Within HSE06 at r²SCAN's lattice, Ga on Zn's site next to N on O's site in wurtzite ZnO (space group P63mc) (charge 0, Cs symmetry, local vibrational mode: the 2nd highest of 4) (remark: its lab check passed, but had no case like this; may lie within the host's longitudinal optical band) is found to have a harmonic vibrational wavenumber of 622 cm^-1.

The etch step (*Si)2(*SiH)Si(OH) + HF(g) + HF(g) → (*Si)2SiF(OH) + *SiH2 + HF(g) (HF breaking the Si-Si dimer bond, with a second HF as the proton's relay) on Si(100)-(2×1):H,OH in which every dimer carries one OH and one H and every OH sits on the same side of the row (1.18 nm^2 surface supercell) was studied in r²SCAN+rVV10 (remark: not checked against measurements; the surface is metastable, as it has a lower form), where its E_ads of both molecules together before reaction (negative if bound) equals -1.49 eV, its ΔE (separated reactants → separated products) equals -1.46 eV, its ΔE (separated reactants → separated products, best site) equals -1.52 eV, its energy of the adsorbed product state with respect to the separated reactants equals -1.99 eV and its desorption energy of the volatile product equals 0.53 eV.

the reaction AlH3(N(CH3)3)* → AlH3* + N(CH3)3* on Al-terminated θ-CuAl2(001) precovered with 0.5 iPr-amd per nm² (1.83 nm² cell, iPr-amd: N,N'-diisopropylacetamidinate) was studied in r²SCAN+rVV10//rev-vdW-DF2 (remark: the same calculation in rev-vdW-DF2 missed its lab check on clean surfaces' barriers; only an estimate, as no saddle converged), where its forward barrier E_a,fwd, referenced to the adsorbed reactant equals 0.87 eV and its E_a,app (from the gas-phase reactant) equals -0.99 eV.

A surface Pt atom (bonded to 9 Pt, and to C of the adsorbate; 0.1 Å above the adsorbate-free surface's top heavy atom; one of 5 alike) beside the adsorbed product of the step W(CO)5* → W(CO)4* + CO* (earlier: W(CO)6 dissociates at its bond to CO) on bare Pt(111) (coverage 0.94 per nm²) was studied in r²SCAN ΔSCF on r²SCAN+rVV10 geometries (remark: its lab check passed, but had no case like this; the program warned about the relaxation's electronic state; the product may have lower forms), where its Pt 4f7/2 binding energy (referenced to the Fermi level, calibrated to one measured line) equals 71.21 eV, its Pt 4f7/2 binding energy shift relative to the substrate peak equals 0.14 eV, its Pt 4f7/2 initial-state shift vs. the substrate line equals -0.20 eV and its Pt 4f7/2 XPS shift due to final-state effects, measured from the substrate's own peak equals 0.34 eV.

Within HSE06-D3//r²SCAN+rVV10, CoCp(CO)2 adsorbed on a free monolayer of MoS2, with one top S in 16 missing (molecular adsorption, coverage 0.72 nm⁻²) (remark: not checked against measurements; at best metastable, as a reacted form is lower in r2SCAN+rVV10) is found to have an adsorption energy E_ads (negative = exothermic) of -0.80 eV.

Within GGA-PBEsol, polar o-Hf0.5Zr0.5O2 co-doped on the cation sublattice with La (9.38%) and V (9.38%) (fully relaxed (zero stress), one Hf13Zr13La3V3O64 SQS realization, single ferroelectric domain, Voigt axes 1 ∥ long lattice vector and 3 ∥ P counted from fluorite) (remark: not checked against measurements; the polar phase is strongly distorted) is found to have a piezoelectric modulus e31 of -3.97 C m⁻², a piezoelectric modulus e32 of -2.53 C m⁻², a piezoelectric modulus e15 of -0.48 C m⁻² and a piezoelectric modulus e24 of 0.84 C m⁻².

GaAlAs2 (P-4m2) with Si on 12.5% of the Al sites (1.4×10²¹ cm⁻³) (ordered alloy, periodic array of neutral dopants, at the undoped r2SCAN lattice, no spin-orbit coupling) was studied in LAK on r²SCAN geometries (remark: not checked against measurements), where its Fermi energy measured from the bottom of the conduction band for rigid filling of the undoped host bands with as many electrons equals 0.498 eV and its electronic density of states at E_F from the undoped band structure, rigidly filled with the same number of conduction electrons equals 7.5e+21 per eV per cm³.

Within r²SCAN molecular dynamics, the recoil ejection of Cl from the surface of chlorine-terminated germanium (100) in the 2×1 reconstruction (one Cl at each end of every dimer) (PKA: outermost Cl, Cl-Ge bonds to the surface: 1, polar angle 25° from the outward normal, random unblocked azimuth, 1.28 nm² cell, 0 K) (remark: this method missed its lab check on differences between elements' cohesive energies) is found to have a threshold recoil energy of 4.47 eV and a threshold recoil energy as a multiple of the removal energy without relaxation of 1.27.

The Mg–vacancy complex (Mg_Ti–V_O) in tetragonal strontium titanate (charge +1, spin 1/2, on the O site with 4 Sr and 2 Ti at a mean 2.49 Å, about C1 symmetry, nucleus: Sr with 12 O at 2.63 to 2.93 Å, 2.89 Å from the atom with the most spin) was studied in DD-PBE0 on HSE06 geometries (remark: this charge is never the stable one; some of the distortion may be the host's own), where its spin density integrated over the atom's Voronoi cell equals -0.004 electrons.

Within r²SCAN with HSE06 band edges, K on In's site in InAl3As4 (space group P-43m) (an ordered alloy) is found to have a highest stable charge state of 1 e and a minimum stable charge state of -2 e.

the reaction 1/2 [Cu(Me-amd)]2(g) + 5/2 H2O2(g) → Cu(s) + CH3NC(CH3)NCO(g) + 4 H2O(g) (Me-amd: N,N'-dimethylacetamidinate) was studied in r²SCAN+rVV10//rev-vdW-DF2 (remark: this method missed its lab check, putting depositions too far uphill), where its reaction energy from total electronic energies equals -7.65 eV, its Gibbs reaction energy at 200 °C, all gases at 1 bar each equals -9.25 eV, its Gibbs reaction energy at 300 °C, all gases at 1 bar each equals -9.56 eV and its Gibbs reaction energy at 400 °C, all gases at 1 bar each equals -9.86 eV.

Decohesion between adjacent (10-10) planes in AuSn (space group P6_3/mmc) (NiAs-type, cut at an interlayer spacing of 1.26 Å, symmetric Sn termination) was studied in r²SCAN, where its energy per unit area to pull the two half-crystals rigidly apart by 0.15 Å equals 0.048 J/m2, its energy per unit area to pull the two half-crystals rigidly apart by 0.3 Å equals 0.153 J/m2, its energy per unit area to pull the two half-crystals rigidly apart by 0.45 Å equals 0.279 J/m2, its energy per unit area to pull the two half-crystals rigidly apart by 0.6 Å equals 0.408 J/m2, its energy per unit area to pull the two half-crystals rigidly apart by 0.8 Å equals 0.566 J/m2 and its energy per unit area to pull the two half-crystals rigidly apart by 1.05 Å equals 0.734 J/m2.

Within r²SCAN, the C–P complex (C_Si–P_Si) in 4H-silicon carbide (4H polytype, charge -1, on the Si site with 4 C at 1.88 to 1.89 Å, atom: C with 3 C at 1.60 to 1.61 Å, part of the defect) is found to have a net Bader charge on C in the ground state of -0.29 e.

Within r²SCAN+rVV10, the reaction O(surface) + Cl2(g) → 2 Cl(surface) + 1/2 O2(g) on initially bare rutile GeO2(110), after replacing 0.9 O per nm² by 2 Cl each (1.07 nm² cell) (remark: not checked against measurements; sensitive to the slab's thickness) is found to have a cumulative average reaction energy up to this coverage, starting from zero of -0.70 eV.

A Pd-on-Zr substitution in m-zirconia (M_tot = 2 μ_B at q = +2, M_tot = 1 μ_B at q = +1, metastable state at q = +2) was studied in DD-r²SCAN (remark: the same atoms are lower as another defect; such values missed their lab check), where its 1D effective phonon energy ħΩ, charge +2, +2/+1 CCD equals 33 meV, its structural relaxation energy of the q = +1 state from the atomic positions of the q = +2 state equals 1.31 eV, its S_HR in charge state +1, from the geometry of charge state +2 equals 32, its 1D effective phonon energy ħΩ, charge +1, +2/+1 CCD equals 37 meV and its full width at half maximum of the emission band at 0 K for electron capture at charge +2 equals 0.58 eV.

R3m InGaZnO4 with 11.1% of the Zn atoms replaced by Mn (1.4×10²¹ cm⁻³) (Ga and Zn ordered into separate layers, periodic impurities in the neutral charge state, lattice vectors from r2SCAN before doping, SOC off) was studied in HSE06 on r²SCAN geometries (remark: not checked against measurements; the valence band edge is ill-defined), where its calculated centroid of the second-lowest majority-spin impurity band in the band gap, measured from the valence band maximum equals 1.01 eV, its calculated bottom of the second-lowest majority-spin impurity band in the gap above the valence band edge equals 0.93 eV, its calculated top of the second-lowest majority-spin impurity band in the gap above the valence band edge equals 1.07 eV, its occupation fraction of the 2nd-lowest majority-spin gap-state band equals 100 %, its fraction on the manganese atom of the second-lowest majority-spin impurity band in the gap equals 60 % and its projection of the second-lowest majority-spin in-gap impurity band onto the atoms adjacent to Mn equals 28 %.

Within rev-vdW-DF2, SiHCl3* → SiHCl2* + Cl* on Br-precovered, Si-terminated tetragonal MoSi2(112) (6.5 Br/nm²) (cell cross-section 1.24 nm^2) (remark: not checked against measurements; the surface itself rearranges; the layer rearranges into a lower form than its reference; the layer rearranges into a higher form than its reference, and a lower one may exist; the layer has a lower arrangement that the search missed) is found to have a reaction energy at infinite separation of the adsorbed species of 0.10 eV.

Within LC-ωPBE-D3(BJ)/SMD//B3LYP-D4, the SiH2(CH3)2 + HF reaction yielding SiHF(CH3)2 + H2 in water (in pure water, 1 M undissociated molecules, continuum solvation only) (remark: checked against only a few measurements; the continuum hydrates HF too weakly) is found to have a ΔG of reaction (25 °C) of -108.5 kJ/mol.

Within LAK ΔSCF on r²SCAN geometries, an O atom (neighbours Ga at 1.81 Å (which has 4 O), Ga at 1.91 Å (6 O), Ga at 1.95 Å (5 O)) in amorphous Ga2O3 (defect-free, quenched sample 5) (remark: not checked against measurements; a learned potential made the glass) is found to have a XPS chemical shift ΔE_b of the O 1s level relative to its mean in the defect-free film of -0.14 eV.

Within r²SCAN, a Ga dangling bond (two As and one O neighbours) near the interface of Al2O3 on Ga-terminated GaAs(001) (0.5 Å into the GaAs from interface 2, the lower cation-terminated (001) face of GaAs against Al2O3, total charge 0, reaction: Ga• + H2 → Ga-H + H) (remark: one path at one site in one model; not checked against measurements) is found to have an E(separated products) − E(separated reactants) of 1.39 eV.

The band of the rock of NH2 bonded to Hf (mixed with the antisymmetric Hf-N stretch of NH2 bonded to Hf; the higher in wavenumber of 2 such; one mode per cell) at the reacting site before the step N-H* + N-Hf(NH2)3* → (N)2Hf(NH2)2* + NH3 (earlier: HfCl4 binds at N-H and loses Cl as HCl, then NH3 replaces the grafted group's Cl with NH2, releasing HCl (three times)) on AlN(10-10) passivated with one NH2 group on every outermost Al and one H atom on every outermost N (supercell cross-section 0.9 nm²) was studied in rev-vdW-DF2, where its ω_harm equals 601 cm^-1.

Within r²SCAN, a Mg-on-Ni substitution in Ni2Al3 (space group P-3m1) (remark: not checked against measurements) is found to have a heat of solution of magnesium (references: bulk Mg and bulk Ni) of 2.71 eV.

A N-on-O substitution in rock salt magnesium oxide (spin state with total moment 0 μB for defect charge +3 and 1 μB for defect charge +2) was studied in DD-r²SCAN (remark: it has rearranged away from the named sites; one charge is never the lowest (negative U)), where its triple donor level (3+/2+) above E_v equals 1.28 eV and its triple donor level (3+/2+) below E_c equals 7.34 eV.

gaseous AsH2Me (name: methylarsine) was studied in G0W0@ωB97X-D3(BJ)//ωB97X-D3(BJ) (remark: not checked against measurements), where its negative of the energy of occupied level 6 relative to vacuum, counted from the highest, degenerate levels grouped equals 23.1 eV.